Calculations on N on O's site next to a vacancy of O in wurtzite ZnO (P63mc) (charge +1, Cs symmetry) with HSE06 at r2SCAN's lattice yield an average N–Zn bond length over 4 bonds to the defect N of 1.908 Å.